Simulation summary

PET-OMat-S (machine-learned potential) gives a neutral xenon interstitial (Xe_i) in NiEuGe3 (I4mm) (supercell size: 25 atoms, reference: pure elements) an energy of formation of 7.80 eV.